* clean W(110), reaction Hf(NMe2)4 → Hf(NMe2)3* + NMe2* (Hf(NMe2)4 = tetrakis(dimethylamido)hafnium) at a full inhibitor layer of (diethylamino)trimethylsilane (bound by SiMe3(NEt2) → SiC7H18N* + ½ H2; 2.0 per nm²), 1.48 nm² supercell, gas pressure 10 Pa: transition-state theory on optB88-vdW//r2SCAN+rVV10 (remark: not checked against measurements; an unconfirmed saddle; its electronic state is in doubt; other bonds change too; the inhibitors move aside, over an unknown barrier; with estimated vibrations) lg(k/s⁻¹) for the reaction starting from the adsorbed state, 250 °C -12.9
* β-phase Si3N4(0001) covered by 6.0 OH and 6.0 NH per nm², reaction aniline → NHPh* + H* (by N-H scission, opening one of the surface's Si-N bonds), 1.50 nm² supercell, gas pressure 10 Pa: transition-state theory on HSE06-D3(BJ)//r2SCAN+rVV10 (remark: r2SCAN+rVV10 missed its lab check on sticking probabilities; the slab has a lower form; with estimated vibrations) lg(k/s⁻¹) for the reaction starting from the adsorbed state, 250 °C -14.7
* amorphous SiO2 surface with an OH density of 4.1 nm⁻², reaction [C2H3O2]* + Ti(NMe2)4 → NMe2* + [C2H3O2]Ti(NMe2)3 (Ti(NMe2)4 = tetrakis(dimethylamido)titanium) at a full inhibitor layer of acetic acid (bound by AcOH + OH* → C2H3O2* + H2O; 3.4 per nm²), less one molecule per cell,, 1.45 nm² supercell, gas pressure 10 Pa: transition-state theory on optB88-vdW//r2SCAN+rVV10 (remark: not checked against measurements; an unconfirmed saddle; one patch of a glass that a learned potential made; the slab has a lower form; with estimated vibrations) lg(k/s⁻¹) for the reaction starting from the adsorbed state, 250 °C 0.9
* amorphous Al2O3 surface with an OH density of 7.2 nm⁻², reaction MoCl5 → MoCl4* + Cl* at a full inhibitor layer of CF3C2H4SH (bound by CF3C2H4SH + OH* → C3H4SF3* + H2O; 2.7 per nm²), 1.11 nm² supercell, gas pressure 10 Pa: transition-state theory on rev-vdW-DF2//r2SCAN+rVV10 (remark: not checked against measurements; from a constrained structure, not a true saddle; one patch of a glass that a learned potential made; the slab has a lower form; with estimated vibrations) lg(k/s⁻¹) for the reaction starting from the adsorbed state, 400 °C 1.4
* amorphous HfO2 surface with an OH density of 6.7 nm⁻², reaction ZrCl4 → ZrCl3* + Cl*, 1.19 nm² supercell, gas pressure 10 Pa: transition-state theory on optB88-vdW//r2SCAN+rVV10 (remark: r2SCAN+rVV10 missed its lab check on sticking probabilities; includes a surface proton's move; one patch of a glass that a learned potential made) lg(k/s⁻¹) for the reaction starting from the adsorbed state, 250 °C 5.2